DFT results

Sr₂Ag(AsO₄)₂ [C2/m] by DFT-r2SCAN => elastic constant C44 -1.4 GPa, elastic constant C55 24.6 GPa, elastic constant C66 21.6 GPa, elastic constant C15 -0.8 GPa, elastic constant C25 5.3 GPa, elastic constant C35 -10.4 GPa